DFT-PBEsol predicts that Tl2AgAl3Si3O12 (Cc) (temperature: 300) has a lattice thermal conductivity in its best direction at 300 K by the Boltzmann equation in PBEsol of 1.07 W/(m K), a mean lattice thermal conductivity with one isotope of each element at 300 K by the Boltzmann equation in PBEsol of 0.96 W/(m K), a share of the heat-carrying phonons' scattering that is by four-phonon collisions at 300 K by the Boltzmann equation in PBEsol of 27.5 %, a free path beyond which half of the heat is carried at 300 K by the Boltzmann equation in PBEsol of 2.0 nm, a lattice thermal conductivity along a at 300 K by the Boltzmann equation in PBEsol of 0.89 W/(m K) and a lattice thermal conductivity along b at 300 K by the Boltzmann equation in PBEsol of 0.92 W/(m K). DFT-r2SCAN predicts that Ga1 In1 S2 Se3 (Cc, no. 9) has a volume of 26.6 Å³/atom. DFT-r2SCAN gives barium lead silicide (BaPbSi) (Pmn2$_{1}$, no. 31) an energy of formation of -0.50 eV/atom. r2SCAN+rVV10 predicts that the (010) surface plane of Bi1 Sb1 Sr4 Te1 (I2$_{1}$2$_{1}$2$_{1}$, no. 24) (another cut of the same face) has a surface energy of 0.66 J/m2. DFT-r2SCAN predicts that the (111) surface of AgSe (Pa-3) has an ionization energy of 5.05 eV. HISS gives S1 Se1 Si1 (I2$_{1}$2$_{1}$2$_{1}$, no. 24) a computed band gap by HISS of 3.97 eV and a computed excess of the least direct gap over the band gap by HISS of 0.00 eV. DFT-r2SCAN predicts that Nb4SiC3 (P63/mmc) (spin-orbit: if heavy) has a logarithmic mean energy of the phonons that couple of 24.9 meV, a London penetration depth without defects in r2SCAN, with any correction for spin-orbit coupling of 63 nm, a coherence length without defects in r2SCAN, with any correction for spin-orbit coupling of 31 nm, a spread of the superconducting gap over the Fermi surface in r2SCAN, with any correction for spin-orbit coupling of 22 % and a product of λ and the phonons' mean square energy in r2SCAN, with any correction for spin-orbit coupling of 1106 meV². a fit to the RPA's screening (on r2SCAN's bands) predicts that Br3 O1 Ta1 (P4$_{2}$/mnm, no. 136) has an inverse range of the screening of 1.18 Å⁻¹. Boltzmann equation in PET-MAD, on a structure that the potential relaxed and DFT didn't predicts that Ba5V3O12I (P63/m) (temperature: 300) has a mean lattice thermal conductivity at 300 K by the Boltzmann equation in a learned potential of 0.79 W/(m K), a lattice thermal conductivity in its best direction at 300 K by the Boltzmann equation in a learned potential of 1.10 W/(m K), a lattice thermal conductivity in its worst direction at 300 K by the Boltzmann equation in a learned potential of 0.64 W/(m K), a ratio of the best direction's lattice thermal conductivity to the worst's at 300 K by the Boltzmann equation in a learned potential of 1.72, a mean lattice thermal conductivity with one isotope of each element at 300 K by the Boltzmann equation in a learned potential of 0.80 W/(m K) and a mean width of the phonons, as a share of their frequency, at 300 K by the Boltzmann equation in a learned potential of 7.10 %. DFT-r2SCAN gives Lu1 Na1 O8 Si2 Sr2 (P2$_{1}$/c, no. 14) a shear modulus of 52.7 GPa and a Young's modulus of 133 GPa. DFT-r2SCAN predicts that the Hf-Pt-Sn compound HfPtSn (F-43m, no. 216) has a density of 12.81 g/cm³, an energy above competing phases of -231 meV/atom and a cohesive energy of 6.19 eV/atom. DFT-HSE06 gives ZrGeO4 (I41/a) a computed least direct gap of 5.98 eV, a density of 6.07 g/cm³ and an energy above competing phases of -15 meV/atom. Boltzmann equation in PET-OMat, on a structure that the potential relaxed and DFT didn't predicts that copper thorium oxide (Cu$_{6}$ThO$_{8}$) (Fm-3m, no. 225) (temperature: 300, grain: 50) has a share of the lattice thermal conductivity that is tunnelling between modes at 300 K by the Boltzmann equation in a learned potential of 3.26 %, a share of the heat-carrying phonons' scattering that is by four-phonon collisions at 300 K by the Boltzmann equation in a learned potential of 4.2 %, a free path beyond which half of the heat is carried at 300 K by the Boltzmann equation in a learned potential of 77.0 nm, a lattice thermal conductivity along a at 300 K by the Boltzmann equation in a learned potential of 9.50 W/(m K), a lattice thermal conductivity along b at 300 K by the Boltzmann equation in a learned potential of 9.50 W/(m K) and a lattice thermal conductivity along c at 300 K by the Boltzmann equation in a learned potential of 9.50 W/(m K). r2SCAN+rVV10 predicts that lithium yttrium magnesium selenide (LiYMg$_{18}$Se$_{20}$) (P3m1, no. 156) has an energy of formation of -1.50 eV/atom. r2SCAN+rVV10 predicts that gamma-SeO$_{2}$ (Pmc2$_{1}$, no. 26) has a net moment of 0.00 μB/atom. DFT-PBEsol predicts that O1 Sb2 Ti6 (P-3m1, no. 164) has an energy of formation of -0.98 eV/atom. r2SCAN+rVV10 gives mercury cadmium zinc telluride (Hg$_{2}$CdZnTe$_{4}$) (I-42m, no. 121) a volume of 32.9 Å³/atom. Eliashberg theory (on r2SCAN's linear response, with PBEsol's spin-orbit correction) gives Heusler ScNi$_{2}$Sn a Sommerfeld coefficient γ in r2SCAN, with any correction for spin-orbit coupling of 7.65 mJ/(mol K²), a superconducting temperature by anisotropic Eliashberg theory in r2SCAN, with any correction for spin-orbit coupling of 1.0 K, an electron-phonon coupling λ of 0.49, a superconducting temperature by isotropic Eliashberg theory of 0.9 K, a London penetration depth without defects in r2SCAN, with any correction for spin-orbit coupling of 61 nm and a coherence length without defects in r2SCAN, with any correction for spin-orbit coupling of 432 nm. DFT-r2SCAN gives C1 N2 Na1 Nb2 (P6$_{3}$/mmc, no. 194) a density of 5.86 g/cm³, an energy above competing phases of 72 meV/atom, a cohesive energy of 6.02 eV/atom and a states at Fermi level of 0.44 per eV per atom. r2SCAN, of the electrons alone, at long wavelengths gives tetragonal perovskite TiSnO$_{3}$ a birefringence of 0.002 and a refractive index of 2.473. strained cells' levels (r2SCAN, without spin-orbit coupling) gives Br1 Ge1 Si1 (P-3m1, no. 164) (temperature: 300, bands: hse06, carriers: electrons, doping: 19) an electrons' deformation potential of 6.4 eV. DFT-HSE06 gives Al1 B1 Cu2 Te4 (I-4, no. 82) a computed least direct gap of 2.15 eV. DFT-HSE06 gives Sb1 Te2 Tl1 (P2$_{1}$/c, no. 14) a computed band gap of 0.54 eV. DFT-r2SCAN predicts that tantalum copper carbide (Ta$_{2}$CuC) (R-3m, no. 166) has an energy of formation of -0.29 eV/atom. DFT-r2SCAN predicts that Nd2GeO5 (P21/c) (remark: 4f moments left out) has a net moment of 0.00 μB/atom. DFT-HSE06 gives rhodium iridium sulfide (RhIr$_{3}$S$_{6}$) (R3, no. 146) a volume of 16.2 Å³/atom. r2SCAN+U gives B1 Mo1 O3 (C2/c, no. 15) a largest atomic moment of 1.65 μB, a magnetisation of 0.00 T and a lead of parallel spins over the best other order of -406 meV per magnetic atom. PBEsol+U, of the electrons alone, at long wavelengths gives manganese titanium oxide (Mn$_{2}$TiO$_{6}$) (C2/m, no. 12) a birefringence of 0.614 and a refractive index of 2.894. DFT-r2SCAN predicts that CsNdNi4Ge4 (P4/mmm) has a density of 6.56 g/cm³ and a states at Fermi level of 0.647 per eV per atom. r2SCAN+rVV10 gives the (10-1) surface of In4GaN5 (P21) a surface energy of 1.76 J/m2. Boltzmann equation in PET-MAD, on a structure that the potential relaxed and DFT didn't predicts that Ge1 Te3 Tl2 (P2$_{1}$/c, no. 14) (temperature: 300) has a mean width of the phonons, as a share of their frequency, at 300 K by the Boltzmann equation in a learned potential of 9.15 %. DFT-r2SCAN gives the Cu-Ga-Al compound Cu$_{4}$Ga$_{5}$Al (P-3m1, no. 164) a spin polarisation of the current, negative for the minority spin of 0.00 %, a lowest plasma frequency of any direction of 7.05 eV, a highest plasma frequency of any direction of 7.28 eV, a resistivity times mean free path of 9.6 10⁻¹⁶ Ω m², a resistivity times mean free path, along the best axis of 9.5 10⁻¹⁶ Ω m² and a resistivity times mean free path, along the worst axis of 9.8 10⁻¹⁶ Ω m².